First-principles data

| crystal | system | theory | remark | net s spin on the atom (in its PAW sphere) [electrons] | net p spin on the atom (in its PAW sphere) [electrons] | net d spin on the atom (in its PAW sphere) [electrons] |
|---|---|---|---|---|---|---|
| amorphous Ga-Zn oxide (Ga:Zn = 1:1) | Ga atom (neighbours O at 1.79, 1.85 and 1.87 Å; nearest metal Ga at 2.60 Å; 1.61 Å from the defect) with the most spin in its sphere at an O vacancy (charge +1; the missing O was bonded to 3 Ga; nearest metals Ga at 1.6 Å, Ga at 1.9 Å, Ga at 2.7 Å, Zn at 3.2 Å and Zn at 3.2 Å) | r2SCAN | a learned potential made the glass; this form is never the stable one in HSE06 | 0.051 | 0.094 | 0.018 |
| amorphous InGaZnO4 (cooled at 3 K/ps) | In atom (neighbours O at 2.08, 2.11, 2.21, 2.25, 2.42 and 2.46 Å; nearest metal Ga at 3.18 Å; 5.35 Å from the defect) at an O vacancy (charge +1; the missing O was bonded to 2 In, 1 Ga and 1 Zn; nearest metals Zn at 1.8 Å, In at 2.0 Å, Ga at 2.1 Å, In at 3.1 Å and Ga at 3.6 Å) | r2SCAN | a learned potential made the glass; it may ionize in a larger cell; this form is never the stable one in HSE06 | 0.004 | 0.001 | 0.000 |